formula, space group, theory, remark, energy of mixing from AsS and AsO in the C2/m structure [meV/atom]
triclinic As4SO3, #1, optB88-vdW, doubtful: it includes the strain energy of another functional's geometry, 32.51